First-principles data

We ran DFT (PBEsol) on LiRhSe2 (P-3m1, trigonal) (remark: doubtful) and found that its electron band mass is 0.25 m_e. We ran r2SCAN meta-GGA on Mg3Cd3S5Se (P3m1) and found that its electron band mass is 0.24 m_e. When KNa3S4O10 (Pm) is calculated with DFT (PBEsol), the electron band mass is 1.69 m_e. When CaZrP2O8 (C2/m, monoclinic) is calculated with DFT (PBEsol), the electron band mass is 1.52 m_e.